DFT results

## CH$_3$O adsorbed on (110)-oriented Mo precovered with ethylbenzene at 1.7 × 10¹⁴ molecules/cm², 1.75 nm² cell, PhEt: ethylbenzene
r2SCAN+rVV10//rev-vdW-DF2 results
remark: the same calculation in rev-vdW-DF2 missed its lab check on clean surfaces; the search may have missed a lower arrangement of the layer; the clean surface's cell may differ in width
change in adsorption energy from the clean surface (positive if weaker): 0.23 eV

## H$_2$O coadsorbed with acac on Ru(10$\bar{1}$5) (acac preadsorbed at 1.8 nm⁻²), 1.69 nm² cell, acac: acetylacetonate
optB88-vdW//rev-vdW-DF2 results
remark: the same calculation in rev-vdW-DF2 missed its lab check on clean surfaces; the clean surface's cell may differ in width
change in adsorption energy from the clean surface (positive if weaker): -0.38 eV